Computed values

## Ca4LiB3N6 (Im-3m), (211) surface plane
DFT-r2SCAN results
remark: may be polar
γ_surf: 1.47 J/m2

## RhNb (P2/m), (20-1) surface plane
DFT-r2SCAN results
γ_surf: 2.21 J/m2

## Sn2Ba3S7 (P2_1/c), (10-1) surface plane
r²SCAN+rVV10 results
γ_surf: 0.58 J/m2

## PdNdAs (P6_3/mmc), (10-13) surface plane
DFT-r2SCAN results
γ_surf: 1.15 J/m2

## Cd7HfSb16 (I222), (110) surface plane
r²SCAN+rVV10 results
remark: perhaps lowered by a distortion
γ_surf: 0.46 J/m2

## ordered Mg0.25Cd0.75S (Pmn2_1), (120) surface plane
DFT-r2SCAN results
γ_surf: 0.48 J/m2

## Cd2Sn2Sb3As (C2), (110) surface
RPBE results
γ_surf: 0.29 J/m2

## LaIn7Se20 (Cm), (10-1) surface
r²SCAN+rVV10 results
γ_surf: 0.17 J/m2